DFT results

## InAl3As3Sb [Cm], (010) surface, 8.3 Å film
PBEsol results
electron affinity (EA): 4.20 eV

## silicon monotelluride [Cmc2_1], two-dimensional (2D) nanosheet, 3 layers
r2SCAN+D4 results
electron affinity (EA): 3.92 eV